Formula	Symmetry	System	Method	Remark	Result
an extra Ge atom in amorphous Ru50Zr50	-	relaxed from the largest voids, mean over sites	r2SCAN	a learned potential made the glass	Bader charge of Ge at rest -0.86 e; Bader atomic volume of Ge in the relaxed resting position 18.9 Å3; atomic magnetic moment of Ge at a local energy minimum 0 μ_B; relaxed NN distance around Ge 2.48 angstrom
quartz-type germanium dioxide	-	Si–F complex (Si(Ge)–F(O)), defect charge of +1	r2SCAN	-	net Bader charge of one germanium atom located 2.2 Å from the centre of the defect 2.48 e; net Bader charge of one oxygen atom located 2.3 Å from the centre of the defect -1.23 e; net Bader charge of one oxygen atom located 2.4 Å from the centre of the defect -1.23 e; Bader charge of one O atom 2.6 Å from the defect center (lower value of the 2 types at that distance) -1.44 e; partial charge q from Bader analysis of one O atom 2.6 Å away from the defect center, the higher in signed value of 2 types there -1.27 e; net Bader charge of one oxygen atom located 3.3 Å from the centre of the defect -1.46 e
hexagonal lanthanum oxide	-	vacancy–Ge complex (V(O)–Ge(La)), charge +3, on the O site with 6 La at 2.73 Å and the O site with 4 La at 2.37 to 2.45 Å, atom: Ge with 4 O at 1.78 to 1.80 Å, part of the defect	r2SCAN	-	Ge Bader charge q (ground state) 2.37 e
Ge interstitial in a-Ir45Ta55	-	inserted into the largest voids, then relaxed, average over sites	r2SCAN	a learned potential made the glass	net Bader charge on Ge at the saddle point of the lowest-barrier jump -0.34 e; Bader volume of Ge at the saddle point of the lowest-barrier hop 15.1 Å3; μ(Ge) at the saddle point, lowest-barrier hop 0 μ_B; NN distance of Ge (saddle point, lowest-barrier hop) 2.41 angstrom
an extra Ge atom in amorphous silicon oxycarbide with 9% C and no H	-	charge +2, mean over cells' lowest sites	r2SCAN	the glass is a bond-switching model	q_Bader(Ge) 1.44 e; M_tot 0.0 μ_B
Ge interstitial in a-Mo2C	-	inserted into the largest voids, then relaxed, average over sites	r2SCAN	a learned potential made the glass	Bader charge of Ge at rest -0.45 e; Bader atomic volume of Ge in the relaxed resting position 14.9 Å3; atomic magnetic moment of Ge at a local energy minimum 0 μ_B; relaxed NN distance around Ge 2.36 angstrom
additional germanium atom in an amorphous SiBCN matrix containing 8% hydrogen	-	in the +4 charge state, mean over the most stable site of each cell	r2SCAN	the glass is a bond-switching model; the guest binds to a flaw of the glass in some cells; charge or spin leaves the guest in some cells	q_Bader(Ge) 1.33 e; M_tot 0.0 μ_B
extra Ge atom in phosphosilicate glass with one P to eight Si	-	in the +1 charge state, mean over the most stable site of each cell	r2SCAN	the glass is a bond-switching model	q_Bader(Ge) 0.81 e; M_tot 1 μ_B
Ge interstitial in a-Ta2O5	-	in the +2 charge state, mean over the most stable site of each cell	r2SCAN	a learned potential made the glass	q_Bader(Ge) 1.40 e; M_tot 0.0 μ_B
clean Ge(100)-p(2×2) with buckled dimers	-	surface Ge atom (bonded to 3 Ge, and to N of the adsorbate; 0.4 Å below the adsorbate-free surface's top heavy atom) beside the adsorbed product of the step SiH2(NEt2)2 → SiH2(NEt2)* + NEt2*, adsorption density 0.78 nm⁻²	r²SCAN on r²SCAN+rVV10 geometries	the product may have lower forms	ground-state q_Bader(Ge) 0.56 e; Bader charge on core-ionised Ge, counting the hole's positive charge 0.32 e
C-type yttrium oxide	-	Ge–Al complex (Ge(Y)–Al(Y)), charge +1, on the Y site with 6 O at 2.28 Å and the Y site with 6 O at 2.25 to 2.33 Å, atom: Ge with 4 O at 1.78 to 1.83 Å, part of the defect	r2SCAN	-	Ge Bader charge q (ground state) 2.39 e
TiSi2 (titanium disilicide)	Cmcm, #63	Ge dopant on a Ti site (Ge(Ti))	r2SCAN	-	Ge Bader charge 0.04 e; Ge magnetic moment 0 μ_B; Ω_rel 10.2 Å3; shortest Ge-Si interatomic distance 2.54 angstrom